Calculated properties

1. Y2SiSe (R-3m): optB86b-vdW density of electronic states g(E) within roughly 0.2 eV on either side of the Fermi level 0.227 states/eV per atom, mean carrier speed at the Fermi energy 4.644 10⁵ m/s